Computed values

Al3ZnAu4Sr2 (P-4m2)
functional: r²SCAN
remark: metallic, and in good metals electrons carry most of the heat
bulk over shear modulus: 3.55
longitudinal sound speed: 3.57 km/s
transverse sound speed: 1.61 km/s
mean sound speed: 1.82 km/s
Debye temperature: 196 K
minimum lattice thermal conductivity: 0.49 W/(m K)

ZrYLa2P4 (P2/m)
functional: r²SCAN
states at the Fermi level per eV per atom of its element (La 5d): 0.28
states at the Fermi level per eV per atom of its element (La 4f): 0.062
states at the Fermi level per eV per atom of its element (Y 4d): 0.21
states at the Fermi level per eV per atom of its element (Zr 4d): 0.54
states at the Fermi level per eV per atom of its element (P 3p): 0.082

Tb5S7 (C2/m)
functional: r²SCAN
states at the Fermi level per eV per atom of its element (Tb 5d): 0.22
states at the Fermi level per eV per atom of its element (S 3p): 0.021

MnFe5Ge3 (P-31m)
functional: r²SCAN
net moment: 1.3 μB per atom

Ga2Ti6C (P-62m)
functional: r²SCAN
plasma frequency: 2.20 eV
rms Fermi velocity: 2.28 ×10⁵ m/s
resistivity times mean free path: 24.6 ×10⁻¹⁶ Ω m²
lowest plasma frequency: 1.31 eV
highest plasma frequency: 3.34 eV
resistivity times mean free path along best axis: 11.3 ×10⁻¹⁶ Ω m²

Sc2SbS (Pnma)
functional: r²SCAN
mean Bader basin volume (Sc): 11.6 Å³
mean Bader basin volume (Sb): 38.7 Å³
mean Bader basin volume (S): 26.3 Å³

C16H22O14P4Pr2 (P-1)
functional: r²SCAN+rVV10
energy of formation: -1.0 eV per atom

Cs4HCl2F (P2/m)
functional: HSE
calculated least direct gap: 4.53 eV
calculated band gap with spin-orbit coupling: 4.45 eV

Sn3AlIn2Au4 (P3m1)
functional: r²SCAN
remark: metallic, and in good metals electrons carry most of the heat
bulk over shear modulus: 4.14
longitudinal sound speed: 3.22 km/s
transverse sound speed: 1.38 km/s
mean sound speed: 1.55 km/s
Debye temperature: 163 K
minimum lattice thermal conductivity: 0.41 W/(m K)

MgC2S2O6F6 (R-3)
functional: r²SCAN+rVV10
electron density of states mass: 1.2 m_e
effective density of conduction states at 300 K: 3.2e+19 per cm³
distance to the next conduction band: 0.20 eV
hole mass: 13 m_e
hole density of states mass: 25 m_e
effective density of valence states at 300 K: 3.2e+21 per cm³

ScHf3Co2 (Pmc21)
functional: r²SCAN
nearest neighbours (Hf–Co): 2.47 Å
nearest neighbours (Sc–Co): 2.49 Å

CrFe3 (Immm)
functional: r²SCAN
reflectance (450 nm): 56 %
reflectance (550 nm): 55 %
reflectance (633 nm): 56 %
reflectance (650 nm): 57 %

Al5W (P6322)
functional: r²SCAN
states at the Fermi level per eV per atom of its element (W 5d): 0.38
states at the Fermi level per eV per atom of its element (Al 3p): 0.077

α-UNa2O4
functional: r²SCAN
electron density of states mass: 18 m_e
effective density of conduction states at 300 K: 1.9e+21 per cm³
distance to the next conduction band: 0.00 eV
hole mass: 3.6 m_e
hole density of states mass: 3.7 m_e
effective density of valence states at 300 K: 1.8e+20 per cm³

Zn6CaBa2 (P6/mmm)
functional: r²SCAN
unscreened plasma energy of free electrons: 4.52 eV
least unscreened plasma energy over polarisations: 4.40 eV
lowest plasmon: 9.91 eV
plasmonic quality −ε1/ε2 at 633 nm: 1.4
sunlight absorbed by an opaque piece: 29 %
daylight through a 10 nm film: 48 %

MgFeVO4 (P41)
functional: HSE
calculated band gap: 2.0 eV

NpSrRbCl6 (P-31c)
functional: r²SCAN+U
quadrupole coupling size (Sr): 18.1 MHz
highest NQR line (Sr): 3.02 MHz
field gradient Vzz (Cl): -2.65 ×10²¹ V/m²
field gradient's asymmetry (Cl): 0.91
quadrupole coupling size (Cl): 5.23 MHz
highest NQR line (Cl): 2.96 MHz

TaCrLa2N5 (P21)
functional: r²SCAN
cohesive energy with spin-orbit coupling: 6.06 eV/atom

PbPtS2O8 (C2/m)
functional: r²SCAN
calculated band gap: 2.2 eV

AgAlSe2O6 (Pna21)
functional: r²SCAN
nearest neighbours (Se–O): 1.69 Å
nearest neighbours (Al–O): 1.88 Å
nearest neighbours (Ag–O): 2.41 Å

BiRuAs (P21/c)
functional: r²SCAN
field gradient Vzz (Ru): 2.03 ×10²¹ V/m²
field gradient's asymmetry (Ru): 0.73
quadrupole coupling size (Ru): 22.6 MHz
highest NQR line (Ru): 6.24 MHz
field gradient Vzz (Bi): 59.3 ×10²¹ V/m²
field gradient's asymmetry (Bi): 0.50

Ga4CuRu3 (Pmmm)
functional: r²SCAN
elastic constant (C11): 308 GPa
elastic constant (C12): 161 GPa
elastic constant (C13): 116 GPa
elastic constant (C22): 328 GPa
elastic constant (C23): 143 GPa
elastic constant (C33): 259 GPa

YLa2CaAs4 (P2/m)
functional: r²SCAN+rVV10
absorption of a small sphere in water (400 to 700 nm): 14 μm²/μm³
absorption of a small sphere in water (700 to 1350 nm): 11 μm²/μm³

Fe10O11 (P-1)
functional: HSE
calculated band gap: 1.7 eV